Calculated properties

[r2SCAN-L] Al₄PBiSb₂ [#115]: electron band mass = 0.13 m_0